Calculated properties

Calculations on the R8 Ge (11-20) surface [R-3] (slab thickness 11.1 Å, H-passivated) with PBE (remark: doubtful: it includes the strain energy of another functional's geometry) yield a surface energy relative to the bulk and H2 molecules of 0.525 J/m².